{"formula": "cubic lanthanum oxide", "sg": "Ia-3", "case": "Nb on the La site (Nb_La), 24d site, 6-fold O coordination, mean distance 2.45 Å", "xc": "r²SCAN", "remark": "the spin is unsure", "on-site magnetic moment of Nb in the -1 charge state, integrated over the PAW sphere [μB]": 0.49, "on-site magnetic moment of Nb in the -2 charge state, integrated over the PAW sphere [μB]": 0.40}